Simulation summary

| crystal | space group | theory | computed Eg [eV] |
|---|---|---|---|
| strontium yttrium telluride (SrY2Te4) | C2/m | HSE06 | 1.63 |